Computed values

- FeSi2 (space group P4/mmm), In-for-Si substitution (In_{Si}), 1 in 16: DFT (r2SCAN) lattice constant a 2.702 Å, lattice constant c 5.192 Å, mean distance from the doped site to its 5 nearest neighbours 2.550 Å, change in volume per atom 3.297 %